Computed values

Q: What does HSE06, with the vacuum from r2SCAN+rVV10 give for GaAlS3 (0001) [R-3m]?
A: The HSE06 ionisation potential (IP) for the lowest-energy facet is 7.98 eV and the HSE06 electron affinity is 5.15 eV.

Task: estimate the HSE06, with the vacuum from r2SCAN+rVV10 result for AuOF (100) [P21/c].
Answer: HSE06 ionisation potential (IP) for the lowest-energy facet 9.54 eV and HSE06 electron affinity 7.10 eV

Task: estimate the HSE06, with the vacuum from r2SCAN+rVV10 result for the (001) surface of Ba2ScO3I [P4/nmm].
Answer: HSE06 ionisation potential (IP) for the lowest-energy facet 7.15 eV and HSE06 electron affinity 2.82 eV

Q: What does HSE06, with the vacuum from r2SCAN+rVV10 give for RaWS4 (100) [I-4]?
A: The HSE06 ionisation potential (IP) for the lowest-energy facet is 6.66 eV and the HSE06 electron affinity is 4.13 eV.